{"formula": "In2PdMg", "sg": "Cmcm", "xc": "DFT-r2SCAN", "unscreened plasma energy of free electrons [eV]": 5.98, "least unscreened plasma energy over polarisations [eV]": 5.74, "lowest plasmon [eV]": 11.61, "plasmonic quality −ε1/ε2 at 633 nm": 0.29, "sunlight absorbed by an opaque piece [%]": 32, "daylight through a 10 nm film [%]": 17}
{"formula": "Y4Mg3Ru", "sg": "P4/mmm", "xc": "DFT-r2SCAN", "unscreened plasma energy of free electrons [eV]": 3.31, "least unscreened plasma energy over polarisations [eV]": 3.16, "lowest plasmon [eV]": 11.60, "plasmonic quality −ε1/ε2 at 633 nm": 0.11, "sunlight absorbed by an opaque piece [%]": 43, "daylight through a 10 nm film [%]": 31}
{"formula": "AuYLa2", "sg": "Imm2", "xc": "DFT-r2SCAN", "unscreened plasma energy of free electrons [eV]": 2.93, "least unscreened plasma energy over polarisations [eV]": 2.63, "lowest plasmon [eV]": 10.88, "plasmonic quality −ε1/ε2 at 633 nm": 0.29, "sunlight absorbed by an opaque piece [%]": 37, "daylight through a 10 nm film [%]": 25}
{"formula": "NiTaHfP", "sg": "P21/m", "xc": "DFT-r2SCAN", "unscreened plasma energy of free electrons [eV]": 3.87, "least unscreened plasma energy over polarisations [eV]": 2.68, "lowest plasmon [eV]": 20.34, "sunlight absorbed by an opaque piece [%]": 49, "daylight through a 10 nm film [%]": 28, "width of hyperbolic range [eV]": 0.00}
{"formula": "InAu6La", "sg": "Pmm2", "xc": "DFT-r2SCAN", "unscreened plasma energy of free electrons [eV]": 5.09, "least unscreened plasma energy over polarisations [eV]": 4.39, "lowest plasmon [eV]": 11.26, "plasmonic quality −ε1/ε2 at 633 nm": 0.96, "sunlight absorbed by an opaque piece [%]": 31, "daylight through a 10 nm film [%]": 32}
{"formula": "Au5Ca4Ba", "sg": "P4/mmm", "xc": "DFT-r2SCAN", "unscreened plasma energy of free electrons [eV]": 5.11, "least unscreened plasma energy over polarisations [eV]": 4.39, "lowest plasmon [eV]": 10.44, "plasmonic quality −ε1/ε2 at 633 nm": 1.0, "sunlight absorbed by an opaque piece [%]": 34, "daylight through a 10 nm film [%]": 58}
{"formula": "HfY2N3", "sg": "I4/mmm", "xc": "DFT-r2SCAN", "unscreened plasma energy of free electrons [eV]": 5.38, "least unscreened plasma energy over polarisations [eV]": 5.19, "lowest plasmon [eV]": 2.02, "width of clear window above plasmon [eV]": 0.62, "plasmonic quality −ε1/ε2 at 633 nm": 0.78, "sunlight absorbed by an opaque piece [%]": 43}
{"formula": "CoTiZr", "sg": "P21/m", "xc": "DFT-r2SCAN", "unscreened plasma energy of free electrons [eV]": 2.34, "least unscreened plasma energy over polarisations [eV]": 1.83, "lowest plasmon [eV]": 16.23, "sunlight absorbed by an opaque piece [%]": 41, "daylight through a 10 nm film [%]": 21, "width of hyperbolic range [eV]": 0.00}
{"formula": "Rh2AgS4", "sg": "Fd-3m", "xc": "DFT-r2SCAN", "unscreened plasma energy of free electrons [eV]": 1.90, "lowest plasmon [eV]": 20.12, "sunlight absorbed by an opaque piece [%]": 62, "daylight through a 10 nm film [%]": 35, "mean interband ε2 from 800 to 2500 nm": 7.1}
{"formula": "NbNiIr", "sg": "P63/mmc", "xc": "DFT-r2SCAN", "unscreened plasma energy of free electrons [eV]": 2.78, "least unscreened plasma energy over polarisations [eV]": 2.49, "lowest plasmon [eV]": 10.47, "sunlight absorbed by an opaque piece [%]": 43, "daylight through a 10 nm film [%]": 15, "width of hyperbolic range [eV]": 0.00}
{"formula": "AgLiBr3", "sg": "Cc", "xc": "r2SCAN+rVV10", "unscreened plasma energy of free electrons [eV]": 1.67, "least unscreened plasma energy over polarisations [eV]": 1.33, "lowest plasmon [eV]": 16.71, "sunlight absorbed by an opaque piece [%]": 74, "daylight through a 10 nm film [%]": 77, "width of hyperbolic range [eV]": 0.00}
{"formula": "Zn3CuNi4", "sg": "R-3m", "xc": "DFT-r2SCAN", "unscreened plasma energy of free electrons [eV]": 5.28, "lowest plasmon [eV]": 14.15, "plasmonic quality −ε1/ε2 at 633 nm": 0.58, "sunlight absorbed by an opaque piece [%]": 37, "daylight through a 10 nm film [%]": 33, "width of hyperbolic range [eV]": 0.00}
{"formula": "Pt2BaGe2", "sg": "C2/m", "xc": "DFT-r2SCAN", "unscreened plasma energy of free electrons [eV]": 3.00, "least unscreened plasma energy over polarisations [eV]": 2.82, "lowest plasmon [eV]": 12.24, "sunlight absorbed by an opaque piece [%]": 54, "daylight through a 10 nm film [%]": 28, "width of hyperbolic range [eV]": 0.00}
{"formula": "Ag5Eu", "sg": "P6/mmm", "xc": "DFT-r2SCAN", "unscreened plasma energy of free electrons [eV]": 5.75, "least unscreened plasma energy over polarisations [eV]": 4.73, "lowest plasmon [eV]": 3.36, "width of clear window above plasmon [eV]": 0.00, "plasmonic quality −ε1/ε2 at 633 nm": 1.7, "sunlight absorbed by an opaque piece [%]": 24}
{"formula": "AlZnIrCa", "sg": "Cmc21", "xc": "DFT-r2SCAN", "unscreened plasma energy of free electrons [eV]": 4.29, "least unscreened plasma energy over polarisations [eV]": 1.93, "lowest plasmon [eV]": 13.58, "plasmonic quality −ε1/ε2 at 633 nm": 0.13, "sunlight absorbed by an opaque piece [%]": 40, "daylight through a 10 nm film [%]": 27}
{"formula": "CaYRhPd", "sg": "P4mm", "xc": "DFT-r2SCAN", "unscreened plasma energy of free electrons [eV]": 3.22, "least unscreened plasma energy over polarisations [eV]": 2.69, "lowest plasmon [eV]": 10.81, "plasmonic quality −ε1/ε2 at 633 nm": 0.85, "sunlight absorbed by an opaque piece [%]": 35, "daylight through a 10 nm film [%]": 42}
{"formula": "Pd2Pt3", "sg": "I4/mmm", "xc": "DFT-r2SCAN", "unscreened plasma energy of free electrons [eV]": 7.19, "least unscreened plasma energy over polarisations [eV]": 6.85, "plasmonic quality −ε1/ε2 at 633 nm": 1.1, "sunlight absorbed by an opaque piece [%]": 21, "daylight through a 10 nm film [%]": 19, "width of hyperbolic range [eV]": 0.00}
{"formula": "Os2Hf Laves phase", "xc": "DFT-r2SCAN", "unscreened plasma energy of free electrons [eV]": 2.99, "least unscreened plasma energy over polarisations [eV]": 2.60, "lowest plasmon [eV]": 11.96, "sunlight absorbed by an opaque piece [%]": 35, "daylight through a 10 nm film [%]": 14, "width of hyperbolic range [eV]": 0.00}
{"formula": "MnRh2Ge", "sg": "P4/mmm", "xc": "DFT-r2SCAN", "unscreened plasma energy of free electrons [eV]": 3.33, "least unscreened plasma energy over polarisations [eV]": 2.62, "lowest plasmon [eV]": 15.49, "sunlight absorbed by an opaque piece [%]": 47, "daylight through a 10 nm film [%]": 28, "width of hyperbolic range [eV]": 0.00}
{"formula": "Y2Ga9Sn", "sg": "P4/mmm", "xc": "DFT-r2SCAN", "unscreened plasma energy of free electrons [eV]": 5.90, "least unscreened plasma energy over polarisations [eV]": 5.70, "lowest plasmon [eV]": 13.95, "plasmonic quality −ε1/ε2 at 633 nm": 1.1, "sunlight absorbed by an opaque piece [%]": 19, "daylight through a 10 nm film [%]": 11}
{"formula": "RhZr3", "sg": "Cmcm", "xc": "DFT-r2SCAN", "unscreened plasma energy of free electrons [eV]": 3.10, "least unscreened plasma energy over polarisations [eV]": 2.68, "lowest plasmon [eV]": 13.91, "plasmonic quality −ε1/ε2 at 633 nm": 0.14, "sunlight absorbed by an opaque piece [%]": 37, "daylight through a 10 nm film [%]": 18}
{"formula": "NiCo7", "sg": "Fm-3m", "xc": "DFT-r2SCAN", "unscreened plasma energy of free electrons [eV]": 7.05, "lowest plasmon [eV]": 12.18, "plasmonic quality −ε1/ε2 at 633 nm": 0.47, "sunlight absorbed by an opaque piece [%]": 28, "daylight through a 10 nm film [%]": 23, "mean interband ε2 from 800 to 2500 nm": 36}
{"formula": "Ir2Si", "sg": "Pnma", "xc": "DFT-r2SCAN", "unscreened plasma energy of free electrons [eV]": 3.25, "least unscreened plasma energy over polarisations [eV]": 2.89, "sunlight absorbed by an opaque piece [%]": 44, "daylight through a 10 nm film [%]": 19, "width of hyperbolic range [eV]": 0.00, "mean interband ε2 from 800 to 2500 nm": 36}
{"formula": "GaPd2Sc", "sg": "P63/mmc", "xc": "DFT-r2SCAN", "unscreened plasma energy of free electrons [eV]": 5.09, "least unscreened plasma energy over polarisations [eV]": 3.98, "lowest plasmon [eV]": 12.40, "plasmonic quality −ε1/ε2 at 633 nm": 0.13, "sunlight absorbed by an opaque piece [%]": 41, "daylight through a 10 nm film [%]": 43}